Within rev-vdW-DF2 on r²SCAN+rVV10 geometries, the reaction Si-O + HCl → Si-Cl + H-O of one molecule with one Si-O bond in organosilicate glass (SiCOH) with CH3/Si = 2/3 (Si27C18O45H54 model) (one typical bond, r = 1.62 Å, θ(Si–O–Si) = 150°, nearest neighbors of attacked Si: 3 O and 1 C, of leaving O: 2 Si) (remark: barely checked against measurements; the glass is a bond-switching model; probably about 0.2 eV too low, to judge by coupled cluster on molecules) is found to have a relative TS energy ΔE_TS (w.r.t. the gas-phase reactant and guest-free glass) of 1.25 eV and an E_TS − E(lowest state of the molecule beside the bond) of 1.61 eV.

The reaction N-H* + RuCp2 → N-Ru(C5H5)* + CpH (RuCp2 = bis(cyclopentadienyl)ruthenium) at a full inhibitor layer of acetic acid (bound by AcOH + NH2* → C2H3O2* + NH3; 4.3 per nm²), less one molecule per cell, on amorphous Si3N4 with 4.3 NH2 and 4.3 NH per 100 Å² of surface (simulation cell cross-section 1.16 nm²) was studied in r²SCAN+rVV10 (remark: not checked against measurements; its edge-sharing tetrahedra may be unusually reactive; one patch of a glass that a learned potential made; the slab has a lower form), where its transition-state energy referenced to the reactants at infinite separation equals 2.55 eV, its activation barrier from the adsorbed state equals 3.40 eV, its ΔE_TS = E_TS(with inhibitor) − E_TS(without inhibitor), best site on each surface equals 0.79 eV, its reaction energy from the separated reactants to the adsorbed products equals 1.82 eV and its reaction energy to the fully separated products, referenced to the separated reactants equals 2.37 eV.

The reaction O-H* + HfCp(NMe2)3 → O-Hf(C5H5)(NMe2)2* + HNMe2 (HfCp(NMe2)3 = (cyclopentadienyl)tris(dimethylamido)hafnium) at a full inhibitor layer of trichloro(propyl)silane (bound by Si(nPr)Cl3 + H* → SiC3H7Cl2* + HCl; 2.5 per nm²), less one molecule per cell, on non-crystalline HfO2 with 6.7 surface OH groups per square nanometer (simulation cell cross-section 1.19 nm²) was studied in rev-vdW-DF2//r²SCAN+rVV10 (remark: not checked against measurements; a surface atom is drawn up, over an unknown barrier; from a constrained structure, not a true saddle; one patch of a glass that a learned potential made; the top may be a constrained point on the way into the layer), where its transition-state energy referenced to the reactants at infinite separation equals 0.52 eV and its ΔE_TS = E_TS(with inhibitor) − E_TS(without inhibitor), best site on each surface equals 1.93 eV.

The reaction Si(OH)(OtBu)3 → Si(OtBu)3* + OH* (Si(OH)(OtBu)3 = tris(tert-butoxy)(hydroxy)silane) on bare W(110) (1.13 nm² cell) was studied in rev-vdW-DF2//r²SCAN+rVV10 (remark: r2SCAN+rVV10 missed its lab check on barriers; crowded by its periodic images; the saddle may be that of another motion), where its transition-state energy referenced to the reactants at infinite separation equals -1.51 eV and its largest local barrier along the path, from an on-path minimum equals 0.19 eV.

Within rev-vdW-DF2//r²SCAN+rVV10, the reaction PH3(g) → PH2* + H* (dissociative adsorption; PH2 goes to the Si rest atom and H to the Si adatom) at an adatom and the nearest rest atom (bare Si and bare Si) on clean (111) surface of silicon in its 2×2 adatom reconstruction (periodic surface cell, 1.54 nm²) (remark: r2SCAN+rVV10 missed its lab check on barriers; the path was followed in a higher electronic state) is found to have an apparent barrier referenced to separated reactants of -0.31 eV and an energy barrier of the reverse step of 1.50 eV.

Within r²SCAN+rVV10, the reaction [C6H5N]H* + MoO2Br2 → [C6H5N]MoO2Br* + HBr at a full inhibitor layer of aniline (bound by aniline + OH* → C6H6N* + H2O; 4.5 per nm²), less one molecule per cell, on amorphous Al2O3 with 7.2 OH per nm² (1.11 nm² cell) (remark: not checked against measurements; one patch of a glass that a learned potential made; the slab has a lower form) is found to have a transition-state energy referenced to the reactants at infinite separation of 0.44 eV, an activation barrier from the adsorbed state of 1.16 eV, a reaction energy from the separated reactants to the adsorbed products of -0.03 eV and a reaction energy to the fully separated products, referenced to the separated reactants of 0.10 eV.

The reaction O-H* + InMe3 → O-InMe2* + CH4 (InMe3 = trimethylindium) on non-crystalline SiO2 with 4.1 surface OH groups per square nanometer (simulation cell cross-section 1.45 nm²) was studied in ωB97M-V//r²SCAN+rVV10 with a CCSD(T) cluster correction (remark: r2SCAN+rVV10 missed its lab check on barriers; one patch of a glass that a learned potential made; the slab has a lower form), where its transition-state energy referenced to the reactants at infinite separation equals -0.39 eV.

The reaction [C2H3O2]* + Hf(MeCp)2Me(OMe) → Me* + [C2H3O2]Hf(MeCp)2(OMe)* (Hf(MeCp)2Me(OMe) = methoxo(methyl)bis(methylcyclopentadienyl)hafnium) at a full inhibitor layer of acetic acid (bound by AcOH → C2H3O2* + ½ H2; 7.6 per nm²), less one molecule per cell, on bare Ru(0001) (1.57 nm² cell) was studied in r²SCAN+rVV10 (remark: not checked against measurements; a higher saddle may lie on the way; an unconfirmed saddle), where its transition-state energy referenced to the reactants at infinite separation equals 1.64 eV and its activation barrier from the adsorbed state equals 2.26 eV.